First-principles data

compound  symmetry  case  functional  remark  result
Hf2TiRh  No. 123  at the lattice parameters of Hf2ZrRh  r2SCAN-L  -  electronic density of states near the Fermi level (within about 0.2 eV) 1.242 states/eV per atom
CaIr2O6  No. 162  -  LDA  -  electronic density of states near the Fermi level (within about 0.2 eV) 0.868 states/eV per atom; spin polarisation of the electronic states near the Fermi level 40.51 %; maximum atom-resolved spin moment 0.526 Bohr magnetons
LaAg3Zn2  No. 191  -  vdW-DF-cx  -  electronic density of states near the Fermi level (within about 0.2 eV) 0.566 states/eV per atom
HfWS2Te2  No. 156  -  r²SCAN  -  electronic density of states near the Fermi level (within about 0.2 eV) 0.242 states/eV per atom
V5In  No. 65  at the lattice parameters of V5Al  GGA-PBEsol  -  electronic density of states near the Fermi level (within about 0.2 eV) 0.804 states/eV per atom; Drude plasma energy ħω_p averaged over directions 3.589 eV; bulk resistivity × MFP, directional mean 11.90 10⁻¹⁶ Ω m²
Ti2GaN  No. 166  +1.5% shear, axes [1-100] and [0001]  AM05  -  electronic density of states near the Fermi level (within about 0.2 eV) 0.419 states/eV per atom; avg. Fermi velocity vF 3.351 10⁵ m/s; energy relative to the unstrained structure 0.923 meV atom⁻¹; shear stress 1.579 GPa
K3ZnF6  P-1  +3% biaxial strain in the (001) plane  HSE06  doubtful: a missing or small moment may come from starting with too little spin, or none  electronic density of states near the Fermi level (within about 0.2 eV) 0.562 states/eV per atom
Zr4PtCu  Cmmm  -  WC  -  electronic density of states near the Fermi level (within about 0.2 eV) 0.748 states/eV per atom